According to r2SCAN with semicore states, an In atom (bonded to 6 O at 2.12 to 2.31 Å) in amorphous In-Ga oxide (In:Ga = 1:2) (defect-free, quenched sample 3) (remark: such values missed their lab check, which had only other elements; a learned potential made the glass) has a ¹¹⁵In NQCC (C_Q) of 270 MHz.

According to LAK on r2SCAN geometries, an In atom (bonded to 6 O; 3.95 Å from the defect) at an O vacancy (charge +2; the missing O was bonded to 2 In and 1 Ga; nearest metals In at 2.5 Å, Ga at 2.6 Å, In at 2.6 Å, In at 3.2 Å and In at 3.5 Å) in a-InGaZnO (In:Ga:Zn = 4:1:1) (remark: such values missed their lab check, which had only other elements; a learned potential made the glass) has a ¹¹⁵In NQCC (C_Q) of 269 MHz.

At the LAK on r2SCAN geometries level, an In atom (bonded to 5 O; 3.83 Å from the defect) at an O vacancy holding one H (charge -1; as H on metal; the missing O was bonded to 3 In and 1 Zn; nearest metals In at 1.6 Å, In at 2.0 Å, Zn at 2.1 Å, In at 2.7 Å and In at 3.4 Å) in amorphous In-Ga-Zn oxide (In:Ga:Zn = 5:1:3) (remark: such values missed their lab check, which had only other elements; a learned potential made the glass; it may ionize in a larger cell; metals trap two of the electrons, and in HSE06 such forms are almost never as stable as charge +1) shows a ¹¹⁵In NQCC (C_Q) of -226 MHz.

According to HSE06 on r2SCAN geometries, an In atom (bonded to 5 O; 2.70 Å from the defect) at interstitial H (charge +1; as a hydroxyl; nearest metals In at 2.6 Å, In at 2.7 Å, In at 2.7 Å, Zn at 2.8 Å and In at 2.9 Å) in a-In-Zn-O (cation ratio In:Zn = 2:1) (remark: such values missed their lab check, which had only other elements; a learned potential made the glass; includes a lasting rearrangement of the glass) has a ¹¹⁵In NQCC (C_Q) of -185 MHz.

According to r²SCAN, an In atom (bonded to 6 O; 2.07 Å from the defect) at an O vacancy (charge +2; the missing O was bonded to 2 In and 1 Ga; nearest metals In at 2.0 Å, In at 2.1 Å, Ga at 2.4 Å, In at 2.9 Å and Ga at 3.4 Å) in amorphous In-Ga oxide (In:Ga = 2:1) (remark: such values missed their lab check, which had only other elements; a learned potential made the glass; includes a lasting rearrangement of the glass) has a ¹¹⁵In NQCC (C_Q) of 175 MHz and an electric-field-gradient (EFG) asymmetry η of 0.76.

At the r²SCAN level, an In atom (bonded to 5 O; 3.94 Å from the defect) at an O vacancy (charge 0; the missing O was bonded to 4 In; nearest metals In at 1.8 Å, In at 2.0 Å, In at 2.4 Å, In at 2.7 Å and In at 3.9 Å) in a-InGaZnO (In:Ga:Zn = 10:1:1) (remark: such values missed their lab check, which had only other elements; a learned potential made the glass) shows a ¹¹⁵In NQCC (C_Q) of -136 MHz and an electric-field-gradient (EFG) asymmetry η of 0.63.

At the r²SCAN level, an In atom (bonded to 5 O; 3.94 Å from the defect) at interstitial H (charge -1; as H on metal; nearest metals Ga at 1.6 Å, In at 2.0 Å, Ga at 2.7 Å, In at 2.7 Å and Ga at 3.3 Å) in a-In-Ga-O (cation ratio In:Ga = 1:1) (remark: such values missed their lab check, which had only other elements; a learned potential made the glass; usually not the lowest form at this charge) shows a ¹¹⁵In NQCC (C_Q) of -240 MHz and an electric-field-gradient (EFG) asymmetry η of 0.43.

At the r²SCAN level, an In atom (bonded to 6 O; 2.61 Å from the defect) (the lower in coupling of 2 such) at interstitial H (charge -1; as a hydroxyl; nearest metals Zn at 2.5 Å, In at 2.6 Å, In at 2.6 Å, In at 2.7 Å and In at 3.1 Å) in a-In-Zn-O (cation ratio In:Zn = 5:1) (remark: such values missed their lab check, which had only other elements; a learned potential made the glass; it may ionize in a larger cell; metals trap two of the electrons, and in HSE06 such forms are almost never as stable as charge +1; includes a lasting rearrangement of the glass) shows a ¹¹⁵In NQCC (C_Q) of -313 MHz and an electric-field-gradient (EFG) asymmetry η of 0.31.

According to r2SCAN with semicore states, an In atom (bonded to 6 O at 2.12 to 2.34 Å) in a-InGaZnO (In:Ga:Zn = 1:4:1) (defect-free quenched configuration #6) (remark: such values missed their lab check, which had only other elements; a learned potential made the glass; the sign means little, as η is near 1) has a ¹¹⁵In NQCC (C_Q) of 129 MHz.

At the LAK on r2SCAN geometries level, an In atom (bonded to 6 O at 2.04 to 2.37 Å) in a-InGaZnO (In:Ga:Zn = 1:2:1) (defect-free quenched configuration #8) (remark: such values missed their lab check, which had only other elements; a learned potential made the glass) shows a ¹¹⁵In NQCC (C_Q) of -351 MHz.

According to r2SCAN with semicore states, an In atom (bonded to 6 O at 2.07 to 2.32 Å) in a-InGaZnO (In:Ga:Zn = 5:1:6) (defect-free quenched configuration #5) (remark: such values missed their lab check, which had only other elements; a learned potential made the glass) has a ¹¹⁵In NQCC (C_Q) of 209 MHz.

At the LAK on r2SCAN geometries level, an In atom (bonded to 4 O; to 6 O without the defect; 1.88 Å from the defect) at an O vacancy with one H 2.2 Å away (charge -1; as H on metal; the missing O was bonded to 2 In and 1 Zn; the metals nearest to the vacant site are Zn at 1.7 Å, In at 1.7 Å, In at 1.9 Å, Zn at 3.1 Å and Zn at 3.5 Å) in amorphous In-Zn oxide (In:Zn = 1:1) (remark: such values missed their lab check, which had only other elements; a learned potential made the glass; it may ionize in a larger cell; metals trap two of the electrons, and in HSE06 such forms are almost never as stable as charge +1) shows a ¹¹⁵In NQCC (C_Q) of 243 MHz.

At the HSE06 on r2SCAN geometries level, an In atom (with a share of the trapped electrons; neighbours O at 2.16, 2.17, 2.28 and 2.33 Å; nearest metal In at 2.86 Å; 1.6 Å from the defect) at an O vacancy with one H 2.8 Å away (charge -1; as H on metal; the missing O was bonded to 3 In; the metals nearest to the vacant site are In at 1.6 Å, In at 1.8 Å, In at 2.3 Å, In at 3.2 Å and Ga at 3.6 Å) in a-InGaZnO (In:Ga:Zn = 3:1:1) (remark: such values missed their lab check, which had only other elements; a learned potential made the glass; it may ionize in a larger cell; metals trap two of the electrons, and in HSE06 such forms are almost never as stable as charge +1; the sign means little, as η is near 1) shows a ¹¹⁵In NQCC (C_Q) of 169 MHz and an electric-field-gradient (EFG) asymmetry η of 0.90.

According to HSE06 on r2SCAN geometries, an In atom (bonded to 5 O; 2.90 Å from the defect) at an O vacancy (charge +2; the missing O was bonded to 1 Ga and 2 Zn; nearest metals Zn at 2.1 Å, Ga at 2.1 Å, Zn at 2.9 Å, In at 2.9 Å and Ga at 3.1 Å) in amorphous InGaZnO4 (cooled at 3 K/ps) (remark: such values missed their lab check, which had only other elements; a learned potential made the glass; includes a lasting rearrangement of the glass) has a ¹¹⁵In NQCC (C_Q) of 181 MHz.

According to HSE06 on r2SCAN geometries, an In atom (bonded to 6 O; to 5 O without the defect; 3.88 Å from the defect) at interstitial H (charge -1; as H on metal; nearest metals In at 1.8 Å, In at 2.3 Å, Ga at 2.4 Å, Ga at 2.6 Å and Ga at 2.9 Å) in a-In-Ga-O (cation ratio In:Ga = 3:1) (remark: such values missed their lab check, which had only other elements; a learned potential made the glass; it may ionize in a larger cell; usually not the lowest form at this charge; the sign means little, as η is near 1) has a ¹¹⁵In NQCC (C_Q) of 197 MHz.

According to r²SCAN, an In atom (with a share of the trapped electrons; neighbours O at 2.16, 2.20, 2.25 and 2.29 Å; nearest metal Ga at 2.70 Å; 5.56 Å from the defect) at an O vacancy holding one H (charge -1; as H on metal; the missing O was bonded to 2 In, 1 Ga and 1 Zn; nearest metals In at 2.0 Å, In at 2.2 Å, Zn at 2.5 Å, Ga at 3.0 Å and Zn at 3.1 Å) in a-InGaZnO (In:Ga:Zn = 2:1:3) (remark: such values missed their lab check, which had only other elements; a learned potential made the glass; metals trap two of the electrons, and in HSE06 such forms are almost never as stable as charge +1; the sign means little, as η is near 1) has a ¹¹⁵In NQCC (C_Q) of 235 MHz and an electric-field-gradient (EFG) asymmetry η of 0.96.